| compound | symmetry | system | functional | remark | result |
|---|---|---|---|---|---|
| interstitial fluorine in amorphous indium gallium zinc oxide (In:Ga:Zn = 2:1:1) | - | avg. over sites | hybrid DFT (HSE06) | a learned potential made the glass; not checked against measurements; a lower hop is often missed; one hop doesn't show how mobile it is | lowest single-hop barrier (charge -1, F moves to another place) 0.97 eV |
| amorphous Ga-Zn oxide (Ga:Zn = 1:1) | - | O atom (bonded to 1 Ga and 2 Zn; 3.98 Å from the defect) at an O vacancy (charge 0; the missing O was bonded to 2 Ga and 1 Zn; nearest metals Ga at 1.5 Å, Ga at 1.7 Å, Ga at 3.5 Å, Ga at 3.6 Å and Zn at 3.6 Å) | LAK on r²SCAN geometries | such values missed their lab check; a learned potential made the glass; includes a lasting rearrangement of the glass | quadrupole coupling C_Q of ¹⁷O 4.85 MHz |
| wurtzite gallium(III) nitride | - | pair made of arsenic at the nitrogen position and fluorine at the nitrogen position, total spin moment of 1 μB in the +1 charge state and 0 μB in the 0 charge state | hybrid DFT (HSE06) | one charge is never the lowest (negative U); from an extrapolated curve; such barriers missed their lab check, and real ones can be far lower | classical capture barrier from the configuration-coordinate curves (hole capture at charge 0) 0.42 eV |
| cubic metallic rhodium (Rh) | Fm-3m, No. 225 | freestanding 3.95 nm thick membrane with (111) surface orientation, made, number of atomic layers N = 18 | PBEsol on rescaled r²SCAN geometries | this method missed its lab check on elements' work functions | work function 5.29 eV |
| amorphous Ga-Zn-O with Ga:Zn = 1:5 | - | O atom (bonded to 1 Ga and 3 Zn; 2.76 Å from the defect) at an O vacancy with one H 2.8 Å away (charge -1; as H on metal; the missing O was bonded to 1 Ga and 2 Zn; the metals nearest to the vacant site are Zn at 1.5 Å, Ga at 1.6 Å, Zn at 1.9 Å, Zn at 3.2 Å and Zn at 3.5 Å) | DFT (r2SCAN) | such values missed their lab check; a learned potential made the glass; metals trap two of the electrons, and in HSE06 such forms are almost never as stable as charge +1 | quadrupole coupling C_Q of ¹⁷O -4.69 MHz; field-gradient asymmetry η 0.56 |
| a single Cr adatom on bare InAs(110) | - | - | DFT (PBEsol) | the same calculation in r2SCAN+rVV10 missed its lab check on metal adatoms; the adatom is metastable, as it's lower once it enters or rearranges the surface; it lies within the top layers, so is no ordinary adatom | adsorption energy from the free atom (negative if bound) -2.582 eV |
| W | Pm-3n | Sn on W's site, the lowest of the inequivalent sites | PBEsol on r²SCAN geometries | not checked against measurements | solution energy (against bulk Sn) 1.51 eV |
| bare Ge(100), with buckled dimers (p(2×2)) | - | one impact of a neutral 15 eV Ar atom, incident along the normal, aimed at a point 0.1 Å from the highest Ge atom, on a line that passes 0.10 Å from Ge at the top and 1.87 Å from Ge 1.6 Å below the top, slab at 0 K, at the moment of the greatest force on the projectile | r²SCAN+rVV10 on r²SCAN geometries | not checked against measurements; one trajectory, not a mean | potential energy (relative to the slab at rest and the projectile far away) 9.30 eV |
| amorphous In-Ga-Zn oxide (In:Ga:Zn = 3:2:1) | - | O atom (bonded to 2 Ga and 1 Zn; 2.70 Å from the defect) at interstitial H (charge -1; as H on metal; nearest metals Ga at 1.7 Å, Ga at 1.9 Å, Ga at 2.8 Å, Ga at 2.9 Å and In at 3.3 Å) | DFT (r2SCAN) | not checked against measurements; a learned potential made the glass; usually not the lowest form at this charge; without the cell's charged background, about 0.2 eV higher per unit of positive charge; with the core hole its sign may differ | initial-state O 1s binding-energy shift (relative to its element's mean in the defect-free film) -0.12 eV; initial-state O 1s binding-energy shift (relative to the same atom without the defect) -0.09 eV |
| bond cleavage in CH3OH* to yield CH3O* and H* on Ir(111) with an acetylacetonate adlayer of 3.1 ligands nm⁻² | - | 1.61 nm² cell, acac: acetylacetonate | rev-vdW-DF2 | this method missed its lab check on clean surfaces' barriers; the layer has a lower arrangement that the search missed; the layer rearranges into a higher form than its reference, and a lower one may exist; the search may have missed a lower arrangement of the layer; it binds differently on the clean surface; the clean surface's cell may differ in width | energy of the transition state less that on the clean surface, both relative to the gas 0.47 eV |
| In-Ga-Zn oxide (amorphous, 10:1:1 metal atomic ratio) | - | O atom (bonded to 3 In and 1 Ga at 1.85 to 2.40 Å), sample 6, generated by quenching, no defect introduced | HSE06 on r²SCAN geometries | such values missed their lab check; a learned potential made the glass | quadrupole coupling C_Q of ¹⁷O -2.86 MHz |
| bare cubic TaN(100), distorted | - | surface Ta atom (bonded to 5 N and H; 0.7 Å below the adsorbate-free surface's top heavy atom) beside intact adsorbed Sn(NMe2)4, coverage 0.65 per nm² | RPBE ΔSCF on r²SCAN+rVV10 geometries | its lab check passed, but had no case like this; the thin slab distorts; the surface is metastable, as it has a lower form; the slab is probably too thin, so it may be 0.4 eV off; at best metastable, as a reacted form is lower | core-level Ta 4f7/2 binding-energy shift (relative to the substrate's own line) -0.28 eV |
| (01-12) FeF3 at the fivefold site | - | reaction Fe* + 3 F* + 3 SiCl4(g) → Fe vacancy + FeCl3(g) + 3 SiFCl3(g) at a top Fe atom (originally bonded to 5 F), 1.33 nm² surface cell | ωB97M-V//r²SCAN+rVV10 | r2SCAN+rVV10 missed its lab check on which materials etch | overall reaction energy per atom removed 2.50 eV |
| polar orthorhombic hafnium dioxide | Pca2_1, No. 29 | pair made of titanium at the hafnium position and an oxygen self-interstitial, charge +1, spin 1/2, about C1 symmetry, nucleus: O with 3 Hf at 2.05 to 2.13 Å and 1 Ti at 2.70 Å, 2.52 Å from the atom with the most spin | hybrid DFT (HSE06) | this charge is never the stable one; the electron may be partly the host's own | net p spin on the atom (in its PAW sphere) 0.020 electrons |
| amorphous In-Zn-O with In:Zn = 5:1 | - | O atom (bonded to 3 In and 1 Zn; 3.94 Å from the defect) at interstitial H (charge -1; as H on metal; nearest metals In at 1.9 Å, In at 1.9 Å, In at 3.1 Å, In at 3.3 Å and Zn at 3.4 Å) | DFT (r2SCAN) | such values missed their lab check; a learned potential made the glass; usually not the lowest form at this charge | quadrupole coupling C_Q of ¹⁷O 1.92 MHz; field-gradient asymmetry η 0.66 |
| gas-phase dissociative ionization e⁻ + YH(NMe2)2 → YH(NMe2) + NMe2⁺ (rearranged) + 2 e⁻ | - | - | r²SCAN-D4//ωB97X-D3(BJ) | not checked against measurements | thermochemical threshold energy at 0 K 9.47 eV |
| In-Ga-Zn oxide (amorphous, 2:1:3 metal atomic ratio) | - | Ga atom (bonded to 4 O; 3.14 Å from the defect) at an O vacancy holding one H (charge -1; as H on metal; the missing O was bonded to 2 In and 1 Ga; nearest metals Ga at 2.0 Å, In at 2.4 Å, In at 2.4 Å, Zn at 3.1 Å and Ga at 3.1 Å) | DFT (r2SCAN) | such values missed their lab check; a learned potential made the glass; it may ionize in a larger cell; metals trap two of the electrons, and in HSE06 such forms are almost never as stable as charge +1; includes a lasting rearrangement of the glass | quadrupole coupling C_Q of ⁷¹Ga 26.9 MHz; field-gradient asymmetry η 0.25 |
| anatase titania | I4_1/amd, No. 141 | aluminum at the titanium position, total spin moment of 2 μB in the +1 charge state and 1 μB in the 0 charge state | DD-r²SCAN | the same atoms are lower as another defect; the host itself traps this carrier about as well | transition level above valence band (+1/0) 0.84 eV; transition level below conduction band (+1/0) 3.13 eV |
| sphalerite-type cadmium telluride | - | pair made of indium at the cadmium position and phosphorus at the tellurium position, charge 0, C3v symmetry, local vibrational mode: the highest of 2, mainly a stretch of In-P | DFT (r2SCAN) | - | share of the mode's kinetic energy (on the defect's P) 0.87; share of the mode's kinetic energy (on an In 2.52 Å from the defect's P) 0.12; angle of the motion from a ⟨111⟩ direction (for the defect's P) 0 degrees |
| amorphous Hf2Si2O5N2 | - | reaction Si-O + NH3 → Si-NH2 + H-O of one molecule with one Si-O bond, at one 1.6 Å bond picked as typical, with the attacked Si bonded to 2 O and 2 N, and the leaving O to 1 Si and 2 Hf at angles of 94° and 154° to the bond | r²SCAN+rVV10 | barely checked against measurements; a learned potential made the glass; other bonds change too; probably about 0.2 eV too low, to judge by coupled cluster on molecules; the search is unsure in glasses with a metal; the highest of 3 saddles; includes the molecule's move from another atom, where it may react more easily; a higher saddle may lie on the way | activation barrier (from the molecule's lowest state beside the bond) 2.24 eV |
| h-BN | P63/mmc | Be on B's site next to N on B's site, at the measured lattice, charge +1, Cs symmetry, atom: the defect's N, with 3 N as neighbours | hybrid DFT (HSE06) | - | single-atom (Einstein) wavenumber (stiffest axis, with all other atoms held) 1212 cm-1 |
| In-Ga-Zn oxide (amorphous, 1:1:4 metal atomic ratio) | - | In atom (bonded to 6 O; 2.70 Å from the defect) at interstitial H (charge +1; as a hydroxyl; nearest metals Zn at 2.4 Å, Ga at 2.4 Å, Zn at 2.6 Å, In at 2.7 Å and Ga at 2.8 Å) | DFT (r2SCAN) | not checked against measurements; a learned potential made the glass; includes a lasting rearrangement of the glass; without the cell's charged background, about 0.2 eV higher per unit of positive charge; with the core hole its sign may differ | initial-state In 1s binding-energy shift (relative to its element's mean in the defect-free film) 0.47 eV; initial-state In 1s binding-energy shift (relative to the same atom without the defect) 0.24 eV |
| trigonal ditantalum nitride (Ta2N) | P-31m, No. 162 | beryllium at the tantalum position, chemical potentials bounded by the elemental phases or spontaneous vacancy formation, competing compounds not considered | optB86b-vdW on r²SCAN geometries | not checked against measurements | solution energy (Ta-rich, Be from bulk Be) 2.25 eV; solution energy (N-rich, Be from bulk Be) 0.70 eV |
| the reaction Mo(OH)Cl4* + H* → MoCl4* + H2O* on Si-terminated Mo5Si3(110) | - | - | optB88-vdW//rev-vdW-DF2 | this method puts whole depositions too far uphill; a bond is so stretched that an adsorbate may be little more than its pieces | reaction energy (each species adsorbed separately) 0.64 eV |
| tetragonal Nb4N3 | I4/mmm, No. 139 | chlorine interstitial, 1 bar Cl2 atmosphere, in the absence of compound formation | r²SCAN+rVV10 on rescaled r²SCAN geometries | not checked against measurements | log10 of the solubility in Cl atoms per host atom (100 °C) -37.6; log10 of the solubility in Cl atoms per host atom (400 °C) -23.3; log10 of the solubility in Cl atoms per host atom (800 °C) -16.6 |
| bare Au(111) surface | - | ordered monolayer of the phosphonic acid C18H39O3P (R-PO(OH)2 → RPO3* + H2, R = octadecyl), 1-molecule cell, 4.58 molecules/nm² | optB88-vdW on rev-vdW-DF2 geometries | this kind of calculation missed its lab check; such changes were mostly too negative; noisy by about 0.05 eV; without the herringbone reconstruction | change in work function on coating 0.03 eV |
| bilayer of ZrSSe (S-Zr-Se from the bottom) in AbC BaC stacking | - | stacking listed bottom to top, anions in uppercase | DFT-LDA | not checked against measurements | theoretical band gap 0.36 eV |
| (Al,Nb)-codoped HfO2 in the non-polar Pbcn phase, with Al on 6.25% and Nb on 6.25% of cation sites | - | 0% biaxial strain relative to the polar phase's (001) plane, lowest-energy orientation for this phase, one Hf28Al2Nb2O64 SQS cell | HSE06 on r²SCAN+rVV10 geometries | not checked against measurements | theoretical band gap (counting any defect levels) 4.93 eV |
| clean InN(000-1)-(2×2) with In adatoms | - | reaction GeH4(g) → GeH3* + H* (dissociative adsorption; GeH3 goes to the In adatom and H to the N rest atom) at an adatom and the nearest rest atom (bare In and bare N), 1.30 nm² surface cell | r²SCAN+rVV10 | this method missed its lab check on barriers; no saddle was found; the barrier from the intact adsorbed state is unknown | activation barrier (from the start of the path) 0.00 eV |
| 4H-SiC(000-1) with one F on each top C atom | - | etch step F(g) → F (on its neighbour Si), with the surface's C-Si parted (the first reaction of F• near the C-Si back bond of (*Si)3CF), 0.98 nm² surface cell | r²SCAN+rVV10 | on the hexagonally stacked one of this polytype's two terraces | zero-point correction to the activation barrier (from the adsorbed state) -0.01 eV; zero-point correction to the transition-state energy (relative to the separated reactants) 0.00 eV; zero-point correction to the adsorption energy before reaction 0.01 eV; zero-point correction to the reaction energy (from the separated reactants to the product) 0.04 eV |
| reaction (MeCp)* → cyclo[C(CH2)CHCHCHCH]* + H* on Si-terminated ZrSi2(021) (axes c < a < b) | - | - | rev-vdW-DF2 | - | C-H distance in the transition state (breaking bond) 1.68 Å; magnitude of the transition state's imaginary frequency (rigid slab) 730 cm-1; net Bader charge on the adsorbate in the transition state -1.22 e; zero-point correction to the forward barrier -0.16 eV |
| gaseous Si(SiCl3)Cl | - | name: chloro(trichlorosilyl)silicon | binary-encounter-Bethe (BEB) theory on Hartree-Fock orbitals with an ωB97M-V threshold | this method missed its lab check | peak total electron-impact ionization cross section 17.8 Å² |